| compound | space group | method | electronic density of states near the Fermi level (within about 0.2 eV) [states/eV per atom] | Fermi velocity averaged over the Fermi surface [10⁵ m/s] |
|---|---|---|---|---|
| Ag1 Au1 | #166 | PBE | 0.279 | 13.39 |